Computed values

[r2SCAN] silicon-nitrogen glass (55 at.% Si and 45 at.% N, density 2.652 g/cm³) (remark: a learned potential made the glass): εs = 11.470
[r2SCAN] InSnAlOx glass (In:Sn:Al = 79:12:9) (remark: a learned potential made the glass): εs = 15.470
[r2SCAN] Hf₀.₅₄Ti₀.₂₂Nb₀.₁₃Al₀.₁₁Ox glass (remark: a learned potential made the glass): εs = 19.694
[r2SCAN] In₀.₅₅Si₀.₂₆W₀.₁₉Ox glass (remark: a learned potential made the glass): εs = 11.155
[r2SCAN] Sn₀.₅₈In₀.₃₁Ge₀.₁₁Ox glass (remark: a learned potential made the glass): εs = 14.040
[r2SCAN] Sn₀.₅₄Al₀.₂₄Zn₀.₂₂Ox glass (remark: a learned potential made the glass): εs = 14.357
[r2SCAN] Ti₀.₆₆Ta₀.₁₉Hf₀.₁₅Ox glass (remark: a learned potential made the glass): εs = 25.338
[r2SCAN] Si₀.₅₅₆C₀.₁₂₂N₀.₃₂₂:H glass (10 at.% H, density 2.714 g/cm³) (remark: a learned potential made the glass): εs = 11.280
[r2SCAN] amorphous Hf63Zr20Al17 oxide (remark: a learned potential made the glass): εs = 18.869
[r2SCAN] tantalum niobium oxide glass (Nb/(Ta+Nb) = 0.09) (remark: a learned potential made the glass): εs = 18.926
[r2SCAN] Si–Te glass (33 at.% Si and 67 at.% Te) (remark: a learned potential made the glass): εs = 10.589
[r2SCAN] amorphous Si69Al31 oxynitride with 28% N (remark: a learned potential made the glass): εs = 6.247
[r2SCAN] Ge–S glass (28 at.% Ge and 72 at.% S) (remark: a learned potential made the glass): εs = 5.773
[r2SCAN] Ge–Sb–Te glass (25 at.% Ge, 15 at.% Sb and 60 at.% Te) (remark: a learned potential made the glass): εs = 34.499
[r2SCAN+rVV10] amorphous Ge13Sb9Te71Se7 (remark: a learned potential made the glass): ε(0) = 35.4
[r2SCAN] Si₀.₅₁La₀.₃₄B₀.₁₅Ox glass (remark: a learned potential made the glass): εs = 11.077